Simulation summary

[LAK ΔSCF on r2SCAN geometries] amorphous gallium-zinc oxide (1:5 Ga:Zn), metal with a share of the trapped electrons at an O vacancy holding one H (charge -1; with two electrons trapped on metals) (remark: not checked against measurements; a learned potential made the glass; without the cell's charged background, about 0.2 eV higher per unit of positive charge; some sites may ionize in a larger cell; most sites are probably less stable than at charge +1): Ga 2p core-level shift (CLS) averaged over 14 Ga sites and referenced to the mean Ga binding energy in the defect-free film = -0.53 eV, min. ΔBE(Ga 2p) (14 Ga sites, vs. mean Ga BE of the defect-free film) = -0.89 eV, highest Ga 2p core-level shift among 14 Ga sites, relative to the mean Ga 2p binding energy of the defect-free film = -0.13 eV
[r2SCAN ΔSCF] amorphous gallium-zinc oxide (1:2 Ga:Zn), Ga atom (with a share of the trapped electrons; neighbours O at 1.87, 1.89 and 1.99 Å; nearest metal Zn at 2.40 Å; 1.77 Å from the defect) at an O vacancy with one H 3.8 Å away (charge -1; as H on metal; the missing O was bonded to 2 Ga and 1 Zn; the metals nearest to the vacant site are Zn at 1.7 Å, Ga at 1.8 Å, Zn at 2.1 Å, Zn at 2.4 Å and Zn at 2.8 Å) (remark: not checked against measurements; a learned potential made the glass; metals trap two of the electrons, and in HSE06 such forms are almost never as stable as charge +1; without the cell's charged background, about 0.2 eV higher per unit of positive charge): XPS chemical shift ΔEb of the Ga 2p level relative to its mean in the defect-free film = -0.41 eV